Calculated properties

[MACE-MPA-0 (machine-learned potential)] Li2SbOF5 in P31, -1.6% biaxial strain in the (0001) plane: energy relative to the unstrained cell = 1.629 meV/atom, mean in-plane stress, positive in tension = -1.446 GPa